DFT results

formula, space group, theory, remark, net spin moment [μB per atom]
SnNbF6, "Cmce, No. 64", r²SCAN+rVV10, -, 0.00
Ta5AuC4, P63/mmc, DFT (PBEsol), -, 0.00
FeBe2B2, "Pnnm, No. 58", r2SCAN meta-GGA, -, 0.00
Sc3O5, "P1, No. 1", r2SCAN meta-GGA, -, 0.00
Ag4NiTe4, "P-3m1, No. 164", r²SCAN+rVV10, the magnetic order is undecided, 0.10
MgNiAl5, "Pmmn, No. 59", r2SCAN meta-GGA, -, 0.00
SrRu2SiBi2, "P4/nmm, No. 129", r2SCAN meta-GGA, the magnetic order is undecided, 0.03
FeTa3N6, Pna21, r2SCAN meta-GGA, -, 0.00
CoRh3Zn4, "Im-3m, No. 229", r2SCAN meta-GGA, -, 0.00
BeSnBi2, "P4/nmm, No. 129", r²SCAN+rVV10, -, 0.00
YPO4, Pnma, r2SCAN meta-GGA, -, 0.00
W3Sn2, "Pmma, No. 51", r2SCAN meta-GGA, -, 0.00
ordered Sr3Zr0.5Ti1.5TcO9, "P21/c, No. 14", r²SCAN+U, -, 0.00
InMoO3, "R3c, No. 161", r²SCAN+U, the magnetic order is undecided, 0.60
ordered Hg0.4Zn0.6Te, "C2, No. 5", r2SCAN meta-GGA, -, 0.00
Co3Ni, Fm-3m, r2SCAN meta-GGA, -, 1.60